DFT results

formula & space group & case & functional & mass-weighted displacement ΔQ between the charge states (-1/-2) [amu^½ Å] & largest displacement of an atom between the charge states (-1/-2) [Å] \\
\hline
wurtzite GaN & P63mc & vacancy of Ga next to interstitial F, net spin 1 μB at charge -1 and 0 μB at charge -2 & HISS & 1.98 & 0.23 \\